First-principles data

amorphous Si3N4 with 4.3 NH2 and 4.3 NH per nm², tricarbonyl(2,3-dimethylbutadiene)ruthenium adsorbed on a full inhibitor layer of acetic acid (bound by AcOH + NH2* → C2H3O2* + NH3; 4.3 per nm²), 1.16 nm² cell / transition-state theory on r²SCAN+rVV10 (remark: not checked against measurements; one patch of a glass that a learned potential made; the slab has a lower form; with estimated vibrations) / Arrhenius activation energy of molecular desorption (250 °C): 0.62 eV / log10 of the prefactor of molecular desorption in s⁻¹ (250 °C): 18.4 / log10 of the rate constant of molecular desorption in s⁻¹ (150 °C): 11.0 / log10 of the rate constant of molecular desorption in s⁻¹ (250 °C): 12.5
clean (110) surface of tungsten, inhibitor layer of octylphosphonic acid (bound by OctPO3H2 → PC8H18O3* + ½ H2), 0.7 molecules per nm² in a 1.48 nm² surface cell / r²SCAN+rVV10 / mean length of the O-W bonds to the surface: 2.18 Å / mean Bader charge of a molecule's largest adsorbed fragment: -0.80 e / change in the cell's dipole moment from the uninhibited surface (positive if its positive end points outward): 0.83 e Å
reaction RuH2(PF3)4(g) + 18 AlH3(N(CH3)3)(g) → RuAl6(s) + 12 AlH2F(g) + 18 N(CH3)3(g) + 10 H2(g) + 4 PH3(g) / ωB97M(2) with measured sublimation enthalpies and rev-vdW-DF2's formation energy of the solid (remark: the same calculation in ωB97M-V missed its lab check) / reaction enthalpy at 298 K: 2.57 eV
bixbyite In2O3, vanadium at the In position, C2 site of the In sublattice, net charge +2, ignoring scattering by free electrons and holes / r²SCAN + T-matrix and Boltzmann transport (remark: this method missed its lab check on dopants that give free carriers; the defect's scattering is probably a little low) / threshold defect concentration (lowering the lattice thermal conductivity at 300 K by 10%): 5.2e+19 cm⁻³